r2SCAN+U gives perovskite CrMn2SbO6 a bulk elastic modulus of 194 GPa.